Calculated properties

optB86b-vdW predicts that Zr4SSe7 [P3m1] (remark: doubtful: it includes the strain energy of another functional's geometry) has a ΔH<sub>f</sub> of -1.41 eV per atom.